DFT results

Q: What does ωB97X-D3(BJ) give for the gas-phase reaction Hf(N(CH3)2)3Cp + SiH(NH2)3 → HfH(N(CH3)2)3 + Si(NH2)3(cyclo[CHCHCHCHCH]) (second reactant: a molecular model of a hydride on nitride; surface modeled: silicon nitride)?
A: The r(Hf–C) of the reacting bond in the first reactant is 2.51 Å, the MBO of the reacting Hf–C bond in reactant 1 is 1.60, the Hf partial charge in the first reactant (Hirshfeld scheme) is 0.63 e, the Si–H bond length (reacting bond, second reactant) is 1.49 Å, the Mayer bond order (MBO) of the reactive Si–H bond in the second reactant is 0.95 and the Hirshfeld charge on Si in the second reactant is 0.42 e.